First-principles data

Formula, Space group, Theory, Remark, Result
ZrInSr2O6, "P21/c, monoclinic", r2SCAN, -, "electrons per atom (filled shells, In 5s) 0.5; band centre from the Fermi level (filled shells, In 5s) -4.72 eV; electrons per atom (filled shells, In 5p) 0.7; band centre from the Fermi level (filled shells, In 5p) -2.84 eV; electrons per atom (filled shells, Zr 4d) 1.9; band centre from the Fermi level (filled shells, Zr 4d) -2.51 eV"
CsCoRhF6, Imma, r2SCAN+U, -, "electrons per atom (filled shells, F 2p) 5.7; band centre from the valence band top (filled shells, F 2p) -4.49 eV"
In5Sr4Ba, "P4/mmm, tetragonal", r2SCAN, -, bulk modulus 26 GPa
In2PrTlI6, "R3, rhombohedral", HSE06, 4f levels left out, computed band gap 2.88 eV
Pt3Au2, R-3m, r2SCAN, -, permittivity at 633 nm (ε1) -14; permittivity at 633 nm (ε2) 19
HfIn2I4Br2, "C2/m, monoclinic", r2SCAN+rVV10 shifted to the HSE06 gap, -, onset of direct absorption at 1 per μm 2.94 eV; computed onset above band gap 0.25 eV; onset of direct absorption at 10 per μm 3.17 eV; direct absorption at 589 nm 0.00 per μm; efficiency of an ideal solar cell 0.5 μm thick by direct absorption 4.8 %
Cs3HIBr, "P21/m, monoclinic", r2SCAN+rVV10, -, distance to the next valence band 0.00 eV
Al3Au8Y3, "C2/m, monoclinic", r2SCAN, -, plasma frequency 3.83 eV; rms Fermi velocity 5.20 ×10⁵ m/s; resistivity times mean free path 18.7 ×10⁻¹⁶ Ω m²; lowest plasma frequency 3.16 eV; highest plasma frequency 4.67 eV; resistivity times mean free path along best axis 12.7 ×10⁻¹⁶ Ω m²
C12H14CaN2O8, "C2/m, monoclinic", r2SCAN+rVV10, -, "electrons per atom (filled shells, H 1s) 0.6; band centre from the valence band top (filled shells, H 1s) -6.16 eV"
Ga3AuSr, "Cmcm, orthorhombic", r2SCAN, -, bulk modulus 69 GPa
Sc3SiC, "Pm-3m, cubic", r2SCAN, -, mean interband ε2 from 800 to 2500 nm 8.6
Rh6RuCr5, "Immm, orthorhombic", r2SCAN, -, largest spin moment within a sphere 2.88 μB
YZrCu4Si4, P4/mmm, r2SCAN, -, bulk modulus 139 GPa
Ca3Sr6Ba2, "Immm, orthorhombic", r2SCAN, -, mean Bader charge (Ba) 0.61 e; mean Bader charge (Sr) 0.38 e; mean Bader charge (Ca) -1.16 e
SnMg30CaO32, "P4/mmm, tetragonal", r2SCAN, -, mean Bader basin volume (Ca) 9.8 Å³; mean Bader basin volume (Mg) 4.6 Å³; mean Bader basin volume (Sn) 14.9 Å³; mean Bader basin volume (O) 14.4 Å³
InNiAtO6, "P42nm, tetragonal", HSE06, -, computed least direct gap 0.83 eV; computed band gap with spin-orbit coupling 0.83 eV
Rh4CaSi3, "P4/mmm, tetragonal", r2SCAN, -, bulk modulus 152 GPa
SnTlHF6, "P1, triclinic", r2SCAN, -, computed least direct gap 4.95 eV; computed band gap with spin-orbit coupling 4.68 eV
Fe8Hf3Sc, "R3m, rhombohedral", r2SCAN, -, net moment 1.20 μB per atom
CuPdTi2, "I4/mmm, tetragonal", r2SCAN, -, resistivity times mean free path along worst axis 8.89 ×10⁻¹⁶ Ω m²
WTeO6, "R-3, rhombohedral", r2SCAN shifted to the HSE06 gap, -, refractive index at long wavelengths 2.24; electronic permittivity 5.01; refractive index at 589 nm 2.34; birefringence at long wavelengths 0.026; birefringence at 589 nm 0.034; Abbe number 17
Zn3Ni4Mn2, "P-3m1, trigonal", r2SCAN, -, magnetisation 0.99 T; spin polarisation at Fermi level -9 %
Pt4YLa, "F-43m, cubic", r2SCAN, -, interband ε2 (3 eV) 16; interband ε2 (5 eV) 8.8
K2U2TiTe6, C2/m, r2SCAN+rVV10, -, states at the Fermi level 0.32 per eV per atom